First-principles data

formula, space group, system, theory, result
BaWTeO₅F₂, #14, -, DD-RSH-CAM with spin-orbit coupling, "theoretical bandgap difference (lowest direct − fundamental, DD-RSH-CAM) 0.00 eV"
Sm3Au3Sb4, I-43d, (411) surface, r2SCAN, surface formation energy 1.0 J/m^2
Na2Ni2B12O21, C2/c, -, r2SCAN, shear modulus μ 45 GPa; modulus of elasticity in tension 109 GPa
V₃Si₂O₈, #64, "neutral v_O, oxygen chemical potential at its upper limit", r2SCAN, formation energy 5.9 eV
Ti3MoC3, Cmcm, (010) surface, PBEsol, E_vac − E_F 4.1 eV
Nb₆RuZn intermetallic, #200, (211) surface plane, r2SCAN, E_vac − E_F 3.9 eV
Rb₂SnO₂S, #63, -, r2SCAN+rVV10, CB to CB+1 separation ΔE at the CBM k-point 2.40 eV; minimum VB1–VB2 splitting over states near the VBM 0.29 eV; smallest principal effective mass of holes 1.48 m₀; effective hole mass m_h* along the direction of largest mass 48.04 m₀; energy separation between the VBM and the opposite-spin valence band edge 0.00 eV; energy separation to the next band at the valence band maximum 0.39 eV
Zn₂TeSe, #115, Ag_Zn, "the study of a defect (r2SCAN+rVV10, against HSE06's band edges)", mid-gap defect formation energy in the most favourable chemical-potential limit 0.35 eV
InCrO4, Cmmm, -, r2SCAN+U, bulk modulus K 202 GPa
tantalum nickel telluride (TaNiTe₂), #53, -, r2SCAN+rVV10, theoretical density 9.07 g/cm^3; energy relative to the most stable decomposition products -4 meV per atom; crystal binding energy relative to isolated atoms 4.98 eV per atom; density of states at the Fermi level 0.41 per eV per atom
L12 Fe₃Ni(221), -, -, r2SCAN, surface formation energy 2.4 J/m^2
δ′-LiAl3, Pm-3m, -, HSE06, theoretical bandgap 0.0 eV
L10 NiPt(101), -, -, RPBE, DFT-RPBE adsorption energy E_ad of molecularly adsorbed H₂O -0.11 eV
neodymium gallium antimonide (NdGaSb₂), #122, "(001) surface plane, slab: large", the study of adsorption in HSE06+D4 (starting from r2SCAN's structures), adsorption energy E_ads of CO calculated using HSE06 with the D4 dispersion correction -0.80 eV
BaMg2, P63/mmc, -, r2SCAN+rVV10, theoretical bandgap 0.0 eV
ThMo₂Ge₂C, #123, -, r2SCAN, shear modulus μ 98 GPa; modulus of elasticity in tension 250 GPa